DFT results

* HfMoPtS<sub>6</sub> [Cm, No. 8]: r2SCAN+rVV10 density 6.155 g/cm³, mean distance to the nearest neighbour 2.399 Å, lattice constant a 13.03 Å, lattice constant b 3.462 Å, lattice constant c 8.227 Å, β of the conventional cell 105.8 °
* cubic K<sub>2</sub>TeBr<sub>6</sub>, uniaxial [001] strain of -3%: LDA theoretical smallest direct gap 2.174 eV
* Sc<sub>2</sub>ZrPd [P4/mmm, No. 123]: HSE12s theoretical band gap 0.00 eV
* Ca<sub>4</sub>TeSF<sub>4</sub> [Cmmm, No. 65], uniaxial strain ∥ [010]: +2.4%, transverse dimensions constant: HSE06 onset of strong absorption (10 per μm) 3.985 eV, reflectance at 589 nm 12.65 %, refractive index at 589 nm 2.104, extinction coefficient at 589 nm 0.000, refractive index at 193 nm 2.110, extinction coefficient at 193 nm 1.851